DFT results

When Mn5PdPt4 in C2/m is calculated with r²SCAN, the density ρ is 13.13 g/cc, the energy relative to competing phases is 3 meV per atom, the E_coh is 5.02 eV atom⁻¹ and the DOS at the Fermi level is 0.09 per eV per atom.
When Nb2V3Ge in R-3m, #166 is calculated with r²SCAN, the density ρ is 7.59 g/cc, the E_coh is 5.40 eV atom⁻¹ and the DOS at the Fermi level is 0.92 per eV per atom.
When LaW2As5 in P-1, #2 is calculated with r2SCAN+rVV10, the density ρ is 9.01 g/cc, the energy relative to competing phases is 46 meV per atom, the E_coh is 5.04 eV atom⁻¹ and the DOS at the Fermi level is 0.13 per eV per atom.
We ran r2SCAN+rVV10 on Cu2Fe2WS5 in Cmcm, #63 and found that its density ρ is 5.92 g/cc, its energy relative to competing phases is 238 meV per atom, its E_coh is 4.55 eV atom⁻¹ and its DOS at the Fermi level is 0.36 per eV per atom.
We ran r²SCAN on cobalt monosilicide in C2/m, #12 and found that its density ρ is 6.27 g/cc, its energy relative to competing phases is 134 meV per atom, its E_coh is 5.04 eV atom⁻¹ and its DOS at the Fermi level is 0.46 per eV per atom. In the lab, CoSi (FeSi type, P213) shows a density of 6.506 g/cm³.
We ran r²SCAN on CaAg4O3 in P1, #1 and found that its density ρ is 6.78 g/cc, its energy relative to competing phases is 53 meV per atom, its E_coh is 3.64 eV atom⁻¹ and its DOS at the Fermi level is 0.09 per eV per atom.
When LiY2TaS6 in Pnma (no spin) is calculated with r2SCAN+rVV10, the density ρ is 4.33 g/cc and the E_coh is 5.50 eV atom⁻¹.
We ran r²SCAN on TaIr2 in I41/amd, #141 and found that its density ρ is 20.57 g/cc, its energy relative to competing phases is -5 meV per atom, its E_coh is 8.12 eV atom⁻¹ and its DOS at the Fermi level is 0.38 per eV per atom.
We ran r²SCAN on MgNH in P4/nmm (no spin) and found that its density ρ is 1.92 g/cc and its E_coh is 3.66 eV atom⁻¹.
We ran r2SCAN+rVV10 on MoSbO5 in Cc, #9 and found that its density ρ is 5.81 g/cc, its energy relative to competing phases is 31 meV per atom, its E_coh is 5.13 eV atom⁻¹ and its DOS at the Fermi level is 0.08 per eV per atom.
We ran r2SCAN+rVV10 on KTiTe2 in R-3m and found that its density ρ is 4.78 g/cc and its E_coh is 3.74 eV atom⁻¹.
We ran r²SCAN on BaAlO2(O2) in P-3m1, #164 and found that its density ρ is 5.29 g/cc, its energy relative to competing phases is 205 meV per atom, its E_coh is 5.09 eV atom⁻¹ and its DOS at the Fermi level is 0.32 per eV per atom.
When CdZn2Be2Te5 in I-42d is calculated with r2SCAN+rVV10, the density ρ is 5.58 g/cc and the E_coh is 2.98 eV atom⁻¹.
We ran r²SCAN on PrZn3WN5 in P21, #4 and found that its density ρ is 7.24 g/cc and its energy relative to competing phases is 52 meV per atom.
When YNiCoO4 in Pnma, #62 is calculated with r2SCAN+U, the density ρ is 5.21 g/cc.
We ran r²SCAN on YFeBe in Pnma, #62 and found that its density ρ is 4.96 g/cc, its E_coh is 4.12 eV atom⁻¹ and its DOS at the Fermi level is 0.687 per eV per atom.
We ran r2SCAN+U+rVV10 on BiCo2GaO5 in Pca21, #29 and found that its density ρ is 6.80 g/cc and its energy relative to competing phases is 56 meV per atom.
We ran r²SCAN on CaZnUO5 in I4/mmm and found that its density ρ is 5.69 g/cc, its energy relative to competing phases is 264 meV per atom and its E_coh is 5.66 eV atom⁻¹.
When WNF in P63cm, #185 is calculated with r²SCAN, the density ρ is 10.23 g/cc, the energy relative to competing phases is 77 meV per atom, the E_coh is 5.91 eV atom⁻¹ and the DOS at the Fermi level is 0.04 per eV per atom.
We ran r²SCAN on Na3TbHfO5 in Fddd and found that its density ρ is 6.24 g/cc and its energy relative to competing phases is 21 meV per atom.
We ran r²SCAN on Sc3ZrN4 in P63/mmc, #194 and found that its density ρ is 5.08 g/cc, its E_coh is 6.73 eV atom⁻¹ and its DOS at the Fermi level is 0.052 per eV per atom.
We ran r²SCAN on K4BN2Cl in Pm, #6 (without spin polarization) and found that its density ρ is 2.03 g/cc and its E_coh is 3.51 eV atom⁻¹.
When Ti2NbAl2 in P21/m is calculated with r²SCAN, the density ρ is 4.89 g/cc, the energy relative to competing phases is 16 meV per atom, the E_coh is 4.98 eV atom⁻¹ and the DOS at the Fermi level is 0.44 per eV per atom.
When MnFeHfN3 in Cmc21, #36 is calculated with r²SCAN, the density ρ is 7.67 g/cc, the energy relative to competing phases is 107 meV per atom and the E_coh is 5.62 eV atom⁻¹.
When rubidium auride in P63/mmc, #194 is calculated with r²SCAN, the density ρ is 6.63 g/cc, the energy relative to competing phases is 67 meV per atom, the E_coh is 2.34 eV atom⁻¹ and the DOS at the Fermi level is 0.09 per eV per atom. In the lab, RbAu (CsCl type, Pm-3m) shows a density of 6.78 g/cm³.
We ran r2SCAN+rVV10 on InSiPS2 in P222 and found that its density ρ is 3.22 g/cc, its energy relative to competing phases is 26 meV per atom and its E_coh is 4.00 eV atom⁻¹.
When RePdP2 in P2/m, #10 is calculated with r2SCAN+rVV10, the density ρ is 9.78 g/cc, the energy relative to competing phases is 91 meV per atom, the E_coh is 5.26 eV atom⁻¹ and the DOS at the Fermi level is 0.31 per eV per atom.
When SrSc3As3 in R-3c is calculated with r²SCAN, the density ρ is 4.65 g/cc, the energy relative to competing phases is 86 meV per atom, the E_coh is 4.54 eV atom⁻¹ and the DOS at the Fermi level is 0.46 per eV per atom.
When LaPtPO in P-1, #2 is calculated with r2SCAN+rVV10, the density ρ is 8.67 g/cc, the energy relative to competing phases is -3 meV per atom, the E_coh is 6.38 eV atom⁻¹ and the DOS at the Fermi level is 0.21 per eV per atom.
When MgTi2O5 in C2/m (no spin) is calculated with r2SCAN+U, the density ρ is 3.83 g/cc. Experiment gives MgTi2O5 (Cmcm) a density of 3.66 g/cm³ (theoretical full density).
We ran r2SCAN+U on CoGaNbO6 in C2 and found that its density ρ is 5.45 g/cc.
We ran r²SCAN on Fe8C in I4/mmm, #139 and found that its density ρ is 7.58 g/cc, its E_coh is 4.94 eV atom⁻¹ and its DOS at the Fermi level is 0.463 per eV per atom.